Tl5Sb4Bi (space group Cm) by GGA-PBE -> computed E_g 0.00 eV
HgSiNBi (space group P3m1, trigonal) by MACE-MPA-0 (machine-learned potential) -> lowest zone-centre optic mode frequency (negative when imaginary) 26.10 cm-1